DFT (r2SCAN) run on D019 WIr3, Ge-on-W substitution, 1 in 6 finished: density of states within about 0.4 eV of the Fermi level = 0.477 states/eV per atom
HSEsol run on Al1 Ni1 Ti2 (100) surface (I4/mmm), 8.2 Å film finished: computed band gap = 0.00 eV
DFT (PBEsol) run on Cl6 Re1 Tl2 (Fm-3m), Te-on-Cl substitution, 1 in 24 (remark: not the ground state) finished: net spin moment of the cell = 11 μB, largest spin moment on one atom = 1.844 μB
AM05 run on Co2 Ni2 Pd1, (10-11)-oriented slab, about 9 Å thick (on the ordered crystal's own axes) finished: magnetic moment = 1.02 μB per atom
hybrid DFT (HSE06) run on Ga2 Mg1 (I4/mmm) finished: density of states within about 0.2 eV of the Fermi level = 0.338 states/eV per atom, mean Fermi velocity = 12.69 10⁵ m/s
WC run on KAuS3 (C2/c), (001) surface, 13.8 Å film finished: electron affinity = 3.00 eV
hybrid DFT (HSE06) run on K2Sb2SSe3 (P1) finished: volume = 33.4 Å³ per atom
WC run on Y6P2As3Sb (C2/m) (remark: doubtful: it includes the strain energy of another functional's geometry) finished: formation energy = -1.57 eV per atom
DFT (r2SCAN) run on Hg19 Rb5 (I4/m), neutral missing Rb atom (16-fold site), 24-atom cell finished: density of states within about 0.4 eV of the Fermi level = 0.325 states/eV per atom
r2SCAN+rVV10 run on Ge2 Pd1 Sr1 Zn1 (I-4m2) finished: density of states within about 0.4 eV of the Fermi level = 0.312 states/eV per atom
DFT (PBEsol) run on Cr8 W1 (I4/mmm) finished: computed band gap = 0.00 eV
HSEsol run on Ag1 Co1 Cu1 (C2/m) finished: computed band gap = 0.00 eV
DFT (PBEsol) run on MgC2 (magnesium acetylide) (P4_2/mnm), Ag-on-Mg substitution, 1 in 16 finished: substitution energy = 3.51 eV
rVV10 run on Ga1 In1 Se2 (Pmm2), Pb-on-Ga substitution (site 2 of 2), 1 in 8 finished: substitution energy = 1.18 eV
DFT (r2SCAN) run on Pd1 Rh2 Se4 (I4_1/amd), neutral missing Rh atom, 28-atom cell finished: density of states within about 0.4 eV of the Fermi level = 0.561 states/eV per atom
rev-vdW-DF2 run on La5 Pb3 Se1 (P6_3/mcm), neutral Se-on-Pb antisite, 36-atom cell, from the pure elements (remark: doubtful: it includes the strain energy of another functional's geometry) finished: formation energy = -1.68 eV
DFT (LDA) run on NpSb2 (neptunium diantimonide) (Cmce) (remark: doubtful: it includes the strain energy of another functional's geometry) finished: formation energy = -0.01 eV per atom
DFT (PBEsol) run on Ca2 Ge1 Sn1 Te4 (P2/m), neutral missing Ca atom (site 2 of 2), 32-atom cell, from the pure elements finished: formation energy = 3.94 eV
PET-OMat-S (machine-learned potential) run on Cd4Hg3S6Se (P1), P substituting for S (site 6 of 6), 1 in 12 finished: substitution energy = 1.43 eV
r2SCAN+SOC run on TcCl3 (technetium trichloride) (C2/m), neutral Cl interstitial, 32-atom cell, Cl-rich (remark: doubtful: it includes the strain energy of another functional's geometry) finished: formation energy = 1.99 eV
AM05 run on Cd1 Cu2 Yb5 (Fmmm) finished: density of states within about 0.4 eV of the Fermi level = 0.567 states/eV per atom
hybrid DFT (HSE06) run on Al1 Cl1 S1, neutral missing Al atom in a sheet, 36-atom cell (remark: doubtful) finished: net spin moment of the cell = 3 μB
rev-vdW-DF2 run on Li1 Mn3 Na1 Te4 (Cm) (remark: doubtful: it includes the strain energy of another functional's geometry) finished: formation energy = -0.24 eV per atom
DFT (r2SCAN) run on weberite-type La3NbO7 (Pnma), Eu-on-La substitution (6-fold site), 1 in 12 finished: net spin moment of the cell = 6 μB, largest spin moment on one atom = 5.913 μB